Computed values

compound; symmetry; case; functional; remark; result; expt.
(100)-oriented monoclinic RhAgTe4 surface; P2/m; 5.1 Å thick film; r2SCAN meta-GGA; -; "mean distance to the nearest neighbour 2.669 Å; distance between the film's outermost nuclei 2.727 Å; shortest distance between two atoms 2.632 Å"; -
Zr6CoSi2; P31m; Pt substituting for Co, 1 in 6; HSE06 hybrid DFT; -; density of states within about 0.4 eV of the Fermi level 0.768 states/eV per atom; -
orthorhombic Tl2Au4S3; Pmmn; neutral Tl-site vacancy (V_Tl), supercell size: 36 atoms; r²SCAN+rVV10; doubtful; "net spin moment of the cell 0.117 μB; largest spin moment on one atom 0.022 μB"; -
cubic MgTaRuIr; F-43m; Li incorporated on the Mg sublattice (Li_Mg), sublattice concentration 1/8; r²SCAN+D3(BJ)+SOC; doubtful; substitution energy 0.43 eV; -
(11-20)-oriented rhombohedral Rb4BeP2 surface; R-3m; 11.5 Å thick film; GGA-PBEsol; -; ionization potential 2.42 eV; -
AgInP2Se6; P-31c; -; LC-ωPBE; -; "computed widest gap near the Fermi level 6.050 eV; computed gap between filled and empty levels 6.050 eV"; -
CsTlF2; C2/m; (001) surface, 10.8 Å film; GGA-PBEsol; -; surface energy 0.32 J/m2; -
KMnF3; P21/m; (100) surface, 8.8 Å film; HSEsol; not the ground state; ionization potential 5.57 eV; -
Ca2PtP; -; (010)-oriented slab, thickness ≈ 9 Å, indices referred to the ordered cell, Ba substituted for the outermost Ca; vdW-DF3-opt1; -; work function 2.69 eV; -
(100)-oriented tetragonal Cs2CaCl2I2 surface; I4/mmm; 10.8 Å thick film; HSE06 hybrid DFT; -; computed band gap 4.75 eV; -
(100)-oriented orthorhombic BaNi2Si surface; Pmmn; 8.0 Å thick film; r2SCAN meta-GGA; -; work function 2.74 eV; -
orthorhombic Zr3AlS; Cmcm; -; HSE06 hybrid DFT; -; density of states within about 0.4 eV of the Fermi level 0.520 states/eV per atom; -
(110)-oriented tetragonal Mg3AgCu2 surface; P4/mmm; 8.8 Å thick film; GGA-PBEsol; doubtful; density of states within about 0.2 eV of the Fermi level 0.406 states/eV per atom; -
rhombohedral Sr2Pt3Sn; R-3m; Ba incorporated on the Sr sublattice (Ba_Sr), sublattice concentration 1/8; GGA-PBEsol; -; density of states within about 0.4 eV of the Fermi level 0.456 states/eV per atom; -
(010)-oriented orthorhombic BaSrCdAs2 surface; Cmc21; 8.7 Å thick film; MS-PBEl; -; computed band gap 0.94 eV; -
tetragonal Rh3Pt; I4/mmm; -; GGA-PBEsol; doubtful: it relaxed to a cell whose proportions differ from the given one's by over 8%; bulk modulus 295 GPa; -
tetragonal BaPtIrGe2; I-4m2; neutral interstitial Ir (Ir_i), vs. pure elements, 25 atoms/cell; MACE-MPA-0 (machine-learned potential); -; formation energy 1.68 eV; -
CuAu-ordered CuInS2; P-4m2; As incorporated on the In sublattice (As_In), sublattice concentration 1/8; HSEsol; -; "computed widest gap near the Fermi level 1.360 eV; computed gap between filled and empty levels 1.360 eV"; undoped CuInS2 (chalcopyrite, I-42d): band gap 1.55 eV
BaSr; I41/amd; (110) surface, 10.1 Å film; GGA-PBEsol; -; density of states within about 0.2 eV of the Fermi level 1.251 states/eV per atom; -
orthorhombic Zr4N3O; Cmmm; -; GGA-PBEsol; -; "transverse speed of sound in a polycrystal 4.259 km/s; elastic Debye temperature 619.5 K"; -
(10-10)-oriented hexagonal Ca3Pt2In3 surface; P-62m; 19.1 Å thick film; optB88-vdW; doubtful: it includes the strain energy of another functional's geometry; surface energy 0.97 J/m2; -
orthorhombic Ga5PSb4; Imm2; -; r2SCAN meta-GGA; -; volume 26.9 Å³/atom; -
orthorhombic Rb2CdFCl3; Immm; -; HSE06 hybrid DFT; -; "lattice constant a 4.473 Å; lattice constant b 5.257 Å; lattice constant c 16.78 Å; density 3.441 g/cm³; mean distance to the nearest neighbour 2.710 Å; shortest distance between two atoms 2.237 Å"; -
(110)-oriented tetragonal Hf5Mn4Ru surface; P4/mmm; 4.4 Å thick film; r2SCAN meta-GGA; -; work function 4.04 eV; -
Ta2Mo2Se5Te3; P3m1; -; mBEEF; -; "density of states within about 0.4 eV of the Fermi level 0.277 states/eV per atom; spin polarisation near the Fermi level -3.69 %; largest spin moment on one atom 0.502 μB"; -
(11-20)-oriented trigonal RbCrSe2 surface; P-3m1; 7.6 Å thick film; GGA-PBEsol; -; surface energy 0.47 J/m2; -
(100)-oriented tetragonal Ag2CuPS4 surface; I-4; 8.3 Å thick film; r2SCAN meta-GGA; -; surface energy 0.45 J/m2; -
monoclinic InGa2Al5As8; Cm; Tl incorporated on the Al sublattice (Tl_Al) (site 1 of 5), sublattice concentration 1/10; r²SCAN+D3(BJ)-ATM; -; substitution energy 1.54 eV; -
In5Ge; -; (010)-oriented slab, ~8 Å thick; GGA-PBEsol; -; "lattice constant a 3.398 Å; lattice constant b 5.299 Å; mean distance to the nearest neighbour 3.075 Å; height between the outermost atoms 5.359 Å"; -
rhombohedral In7P2As4Sb; R3m; neutral Sb-on-As antisite defect (Sb_As) (site 3 of 4), vs. pure elements, 42 atoms/cell; SevenNet-l3i5 (machine-learned potential); -; formation energy 0.29 eV; -
orthorhombic Y3TaO7; Cmcm; Hf incorporated on the Y sublattice (Hf_Y) (8-fold site), sublattice concentration 1/12; MS1; -; "net spin moment of the cell 1 μB; largest spin moment on one atom 0.528 μB"; -
Na2HgSe2; I4/mmm; -; TASK; -; computed band gap 2.35 eV; -